hybrid DFT (HSE06) gives vacant O site in amorphous In–Ga–Zn oxide (In:Ga:Zn = 10:1:1) (mean over sites) (remark: a learned potential made the glass; not checked against measurements; the RPA puts such levels lower in energy; leaves out sites that trap nothing, so probably too deep for the whole film; some of its traps are shallow in r2SCAN, and may ionise in a larger cell) a transition level below conduction band (+2/0) of -0.61 eV.

HISS + transition-state theory with a kT/h prefactor predicts that normal Hf-O bond near the interface of a-HfO$_{2}$ on a-SiO$_{2}$ (0.9 Å into the amorphous HfO2 from interface 2, total charge 0, reaction: Hf-O + H2 → Hf-H + H-O) (remark: one path at one site in one model; the bonds that change differ from those named; not checked against measurements) has a log10 of the zero-point-corrected forward rate per second (at 125 °C) of -5.6, a log10 of the zero-point-corrected forward rate per second (at 400 °C) of 2.2, a log10 of the zero-point-corrected reverse rate per second (at 125 °C) of 6.9 and a log10 of the zero-point-corrected reverse rate per second (at 400 °C) of 9.6.

rev-vdW-DF2 gives the band of the twist of SiH2 bonded to Cl and Ge (one mode per cell) at the reacting site after the step SiH3Cl(g) → SiH2Cl* + H* (at the two atoms of one dimer (bare Si and bare Ge)) on (2×1) reconstruction of clean Si(001) (2.4 nm² cell) (remark: not checked against measurements; the product may have lower forms) an infrared intensity (per cell, field normal to the surface) of 1.1 km/mol.

r2SCAN on r2SCAN+rVV10 geometries predicts that an O atom (in C3H9O5Si; bonded to O and C) of the adsorbed product of the step O-SiMe(OMe)2* + O3 → O-Si(OMe)2(OOOMe)* (earlier: SiMe(OMe)3 binds at O-H and loses OMe as MeOH) on α-cristobalite SiO$_{2}$(101) surface with 4.9 single silanol groups per nm² (coverage 0.61 per nm²) (remark: the product may have lower forms; less sure, as electrons probably drifted into a level that the hole pulls down) has a Bader charge of O (with the core hole, counting its charge) of -0.26 e and an adsorbate's gain of Bader electrons with the core hole (which overstates the charge transfer) of 0.07.

r2SCAN+rVV10 predicts that (0001)-oriented wurtzite Al$_{0.67}$Sc$_{0.33}$N between shorted (111)-oriented platinum electrodes (8 cation planes thick, ordered alloy with zigzag chains of the rarer cation, fcc Pt strained to fit the film, abrupt single-domain model, with Ru in place of the metal of the electrode's first plane at its top interface, polarized away from the top interface, at the interface that the polarization points toward) (remark: not checked against measurements; an electrode reconstructed) has a distance from the film's outermost cations to the electrode's first plane of 2.41 Å, a buckling of the electrode's first plane of 0.09 Å, a Bader charge of the nearer half of the electrode of -5.60 e/nm², a mean Bader charge of the film's outermost N of -2.18 e and a greatest height of the film's N beyond its outermost cations of -0.47 Å.

r2SCAN+rVV10 with HSE06 band edges gives C on Se's site in orthorhombic Sb2Se3 (Pnma) (on the 4c site with 3 Sb neighbours at a mean 2.87 Å, in the growth that favours it most, with chemical potentials relative to the elements of 0 eV for C and -0.48 eV for Se) (remark: not checked against measurements) a formation energy with Fermi level at valence band top (charge -2) of 5.08 eV and a formation energy with Fermi level in mid gap of 3.67 eV.

RPBE//r2SCAN+rVV10 predicts that the ligand transfer F* + SiF2Cl2 → Cl* + SiF3Cl, which hands Cl to a top La atom (originally bonded to 9 F) on LaF$_{3}$(0001) surface (1.33 nm² cell) (remark: r2SCAN+rVV10 missed its lab check on barriers; a higher saddle may lie on the way; a more strongly bound state lies off this path; other bonds change too) has an overall barrier (largest rise from any state to a later one, desorption included) of 0.58 eV.

DFT (r2SCAN) predicts that Y-doped GaAs (F-43m, 6.25% of Ga sites substituted, 1.4×10²¹ cm⁻³) (periodic array of neutral dopants, at the undoped r2SCAN lattice, no spin-orbit coupling) (remark: not checked against measurements) has a calculated band gap of the undoped host of 0.925 eV and a calculated gap between the doped cell's filled and empty bands (at the sampled k-points) of 1.149 eV.